Computed values

Ga4 Pd2 Sc1 [#166]; r²SCAN+rVV10; volume per atom 16 Å3/atom
hexagonal-diamond Ge [#194], applied [0001]–[1-100] shear of +3%; Tersoff (force field); E_strain 3.395 meV per atom; shear stress σ_s 1.596 GPa